First-principles data

Formula, Case, Functional, Remark, Chemical shift ΔEb of the nitrogen 1s binding energy relative to nitrogen bonded to 2 hydrogen atoms and to nitrogen in N2H4 vapour [eV]
α-cristobalite SiO2(101) slab with single (Q3) silanols at a coverage of 4.9 nm⁻², "N atom (in a molecule with no bond to the surface; bonded to 2 H and N; accepting an H bond from O; one of 2 alike) of intact adsorbed N2H4, areal coverage of 0.61 per square nanometer", PBEsol ΔSCF on r²SCAN+rVV10 geometries, not checked against measurements, 0.75